DFT results

layered LiTiO$_{2}$ was studied in GGA-PBEsol, where its unit-cell edge length a equals 2.878 Å and its unit-cell edge length c equals 14.81 Å.
Within GGA-PBEsol, orthorhombic PtSi (space group Pnma) is found to have a density of electronic states g(E) within roughly 0.4 eV on either side of the Fermi level of 0.248 states/eV per atom.
Within GGA-PBE, the point defect Sc$_{Zr}$ in Ba$_{2}$ZrTaO$_{6}$ (space group No. 225) (1 out of 4) (remark: doubtful: it includes the strain energy of another functional's geometry) is found to have a ΔE$_{sub}$ of -1.21 eV.
Within DFT-LDA, Cd$_{4}$STe$_{2}$Se (space group No. 25) is found to have an enthalpy of formation of -0.46 eV atom⁻¹.
The point defect V$_{Ge}^{0}$ (next to 2 Ge and 2 Si) in Ge$_{3}$Si (space group No. 2) (32-site supercell) was studied in GGA-PBEsol, where its calculated HOMO-LUMO gap equals 0.000 eV.
Within PET-MAD-S 1.6 (machine-learned potential), As substituting for Ge (site 2 of 2) in GeSi6 (space group Cm) (1 in 6) is found to have a ΔE$_{sub}$ of 0.19 eV.
NiAgCu$_{2}$Al$_{2}$ (space group No. 99) was studied in GGA-PBE, where its unit-cell edge length a equals 3.039 Å and its unit-cell edge length c equals 8.779 Å.
The (100) surface of Au (space group I4/mmm) (8.5 Å film) was studied in GGA-PBE, where its density of electronic states g(E) within roughly 0.2 eV on either side of the Fermi level equals 0.303 states/eV per atom.
A nanosheet of TaWS$_{2}$Te$_{2}$ (space group No. 8) (2-layer) was studied in rev-vdW-DF2, where its energy of cleavage equals 0.46 J/m^2.
The (001) surface plane of GeSiO$_{4}$ (space group No. 113) (5.6 Å thick) was studied in PBE+D3 (remark: doubtful: it includes the strain energy of another functional's geometry), where its γ$_{surf}$ equals 1.24 J/m^2.
Within r2SCAN meta-GGA, the (100) surface plane of Cd$_{3}$SSe$_{2}$ (space group No. 119) (6.5 Å thick) is found to have a γ$_{surf}$ of 0.42 J/m^2.
CdAl$_{4}$O$_{7}$ (space group No. 15) was studied in r2SCAN meta-GGA, where its unit-cell edge length a equals 12.63 Å, its b equals 8.864 Å, its unit-cell edge length c equals 5.422 Å and its interaxial angle β in the conventional cell equals 105.4 °.
The (11-20) surface plane of CuPt-type InGaP$_{2}$ (4.0 Å thick) was studied in HSE06@PBE, where its calculated minimum direct band gap equals 2.793 eV. In the lab, bulk Ga0.5In0.5P (CuPt-ordered, R3m) shows a band gap of 1.85 eV (298 K, ordered alloy, smallest gap observed).
Within LDA (VWN), the (111) surface plane of L12 Pd$_{3}$Fe (4.4 Å thick) is found to have a density of electronic states g(E) within roughly 0.2 eV on either side of the Fermi level of 1.049 states/eV per atom, a spin polarization P close to the Fermi level of -55.09 % and a highest spin magnetic moment among all atomic sites of 3.255 Bohr magnetons.
The (110) surface plane of L10-ordered MnGa (11.3 Å thick) was studied in PW91, where its total magnetic moment per atom equals 1.21 μ_B/atom.
The (110) surface plane of sylvite (KCl) (9.0 Å thick) was studied in GGA-PBE, where its mean nearest-neighbor separation equals 3.079 Å, its geometric slab thickness excluding atomic radii equals 6.684 Å and its shortest interatomic distance d$_{min}$ equals 3.067 Å.
Within MS2, the (110) surface plane of MgO (space group No. 216) (16.3 Å thick) (remark: doubtful: it includes the strain energy of another functional's geometry) is found to have a γ$_{surf}$ of 1.49 J/m^2. Experimentally, MgO (Fm-3m) has a mean surface energy of 1 J/m² (298 K).
The (001) surface plane of FeCo$_{4}$ (space group No. 12) (5.3 Å thick) was studied in EAM (force field), where its γ$_{surf}$ equals 2.21 J/m^2.
The point defect Ga$_{Si}$ in C54 TiSi$_{2}$ (space group No. 70) (doped with 25% gallium) was studied in WC, where its density of electronic states g(E) within roughly 0.4 eV on either side of the Fermi level equals 0.514 states/eV per atom.
Within HSE06@PBE, the (11-20) surface of GaAlP2 (space group R3m) (3.9 Å film) is found to have an IP of 6.31 eV.
Within SevenNet-l3i5 (machine-learned potential), a nanosheet of 1T-CrTe$_{2}$ (layer number N = 1) (remark: doubtful: it includes the strain energy of another functional's geometry) is found to have an enthalpy of formation of -0.21 eV atom⁻¹.
The (010) surface plane of HfWO$_{4}$ (space group No. 65) (13.9 Å thick) was studied in GGA-PBEsol, where its density of electronic states g(E) within roughly 0.2 eV on either side of the Fermi level equals 0.660 states/eV per atom.
Within GGA-PBEsol, the (0001) surface plane of β-Sn$_{3}$N$_{4}$ (space group No. 176) (6.9 Å thick) is found to have an electron affinity of 5.08 eV.
The point defect V$_{Br}^{0}$ in Cs$_{4}$PBr (space group No. 166) (24-site supercell) was studied in DFT-LDA, where its density of electronic states g(E) within roughly 0.4 eV on either side of the Fermi level equals 0.373 states/eV per atom.